{"compound": "CaHfB2O6", "space_group": "R-3c, no. 167", "method": "DFT (PBE)", "formation enthalpy [eV per atom]": -2.94}
{"compound": "CsFeF4", "space_group": "P4/mbm", "method": "r²SCAN+rVV10", "cell volume per atom [A^3/atom]": 16.1}
{"compound": "lithium periodate", "space_group": "Cmmm, no. 65", "method": "r2SCAN meta-GGA", "density [g/cc]": 4.92, "energy above the lowest-energy combination of other phases [meV/atom]": 176, "atomization energy per atom [eV per atom]": 3.03}
{"compound": "Cs2SiH2Br4", "space_group": "I4/mmm, no. 139", "method": "r²SCAN+rVV10", "calculated direct band gap [eV]": 3.94}